First-principles data

Ga$_3$Al$_4$ (space group R$\bar{3}$m), spin-orbit: if heavy by r2SCAN -> 300 K resistivity of 8-nm-wide square nanowires from r2SCAN, corrected for spin-orbit interaction where applicable 12.6 uOhm cm
Ru$_4$AlSi$_3$ (space group P4/mmm), spin-orbit: if heavy by r2SCAN -> 300 K resistivity of 8-nm-wide square nanowires from r2SCAN, corrected for spin-orbit interaction where applicable 17.0 uOhm cm
Ti$_2$CSe (space group P6$_3$/mmc), spin-orbit: if heavy by r2SCAN -> 300 K resistivity of 8-nm-wide square nanowires from r2SCAN, corrected for spin-orbit interaction where applicable 48.6 uOhm cm
TiAlB4 (space group P6/mmm), spin-orbit: if heavy by r2SCAN -> 300 K resistivity of 8-nm-wide square nanowires from r2SCAN, corrected for spin-orbit interaction where applicable 22.9 uOhm cm
TiNbMo$_2$N$_2$ (space group P4mm), spin-orbit: if heavy by r2SCAN -> 300 K resistivity of 8-nm-wide square nanowires from r2SCAN, corrected for spin-orbit interaction where applicable 31.0 uOhm cm
MgTi$_5$B$_4$N$_4$ (space group R$\bar{3}$m), spin-orbit: if heavy by r2SCAN -> 300 K resistivity of 8-nm-wide square nanowires from r2SCAN, corrected for spin-orbit interaction where applicable 70.5 uOhm cm
MgRhIn (space group Fdd2) by r2SCAN -> 300 K resistivity of 8-nm-wide square nanowires from r2SCAN, corrected for spin-orbit interaction where applicable 46.5 uOhm cm, Drude relaxation time at 300 K 22.1 fs, Ziman resistivity ρ$_e$-ph at T = 77 K (r²SCAN plus SOC correction, if any) 4.14 uOhm cm, intraband plasma energy at the r2SCAN level 3.09 eV, d ln ρ$_e$-ph/dT at T = 300 K (r2SCAN, SOC-corrected where applicable) 0.356 % per K, ρ$_{max}$/ρ$_{min}$ over directions (r2SCAN, SOC-corrected where applicable) 2.17
beta-Nb$_2$C by r2SCAN -> 300 K resistivity of 8-nm-wide square nanowires from r2SCAN, corrected for spin-orbit interaction where applicable 47.5 uOhm cm, Drude relaxation time at 300 K (r2SCAN, with any spin-orbit correction) 13.2 fs, Ziman resistivity ρ$_e$-ph at T = 77 K (r²SCAN plus SOC correction, if any) 4.33 uOhm cm, unscreened free-carrier plasma energy (r2SCAN meta-GGA, any SOC correction included) 3.13 eV, temperature coefficient of resistivity (TCR) due to electron-phonon scattering at 300 K 0.400 % per K, ρ$_{max}$/ρ$_{min}$ over directions (r2SCAN, SOC-corrected where applicable) 1.41
Ti$_4$InC$_3$ (space group P6$_3$/mmc), spin-orbit: if heavy by r2SCAN -> 300 K resistivity of 8-nm-wide square nanowires from r2SCAN, corrected for spin-orbit interaction where applicable 28.7 uOhm cm
Zr$_5$Al$_2$SiN (space group C2/m), spin-orbit: if heavy by r2SCAN -> 300 K resistivity of 8-nm-wide square nanowires from r2SCAN, corrected for spin-orbit interaction where applicable 109.9 uOhm cm
Ca$_2$Mg$_2$Cu$_3$Zn$_{12}$ (space group R$\bar{3}$m), spin-orbit: if heavy by r2SCAN -> 300 K resistivity of 8-nm-wide square nanowires from r2SCAN, corrected for spin-orbit interaction where applicable 27.9 uOhm cm
Sc2GaSi (space group Amm2), spin-orbit: if heavy by r2SCAN -> 300 K resistivity of 8-nm-wide square nanowires from r2SCAN, corrected for spin-orbit interaction where applicable 18.9 uOhm cm
KNi2In9 (space group P6/mmm), spin-orbit: if heavy by r2SCAN -> 300 K resistivity of 8-nm-wide square nanowires from r2SCAN, corrected for spin-orbit interaction where applicable 29.3 uOhm cm
Ca3GaN (space group Pm-3m), spin-orbit: if heavy by r2SCAN -> 300 K resistivity of 8-nm-wide square nanowires from r2SCAN, corrected for spin-orbit interaction where applicable 41.6 uOhm cm
MnBeB$_3$ (space group P2$_1$/m), spin-orbit: if heavy by r2SCAN -> 300 K resistivity of 8-nm-wide square nanowires from r2SCAN, corrected for spin-orbit interaction where applicable 111.2 uOhm cm
CaMg$_2$ (space group Fd$\bar{3}$m) by r2SCAN -> 300 K resistivity of 8-nm-wide square nanowires from r2SCAN, corrected for spin-orbit interaction where applicable 27.6 uOhm cm, Drude relaxation time at 300 K (r2SCAN, with any spin-orbit correction) 18.8 fs, Ziman resistivity ρ$_e$-ph at T = 77 K (r²SCAN plus SOC correction, if any) 1.31 uOhm cm, unscreened free-carrier plasma energy (r2SCAN meta-GGA, any SOC correction included) 5.28 eV, d ln ρ$_e$-ph/dT at T = 300 K (r2SCAN, SOC-corrected where applicable) 0.367 % per K, ρ$_{max}$/ρ$_{min}$ over directions (r2SCAN, SOC-corrected where applicable) 1.00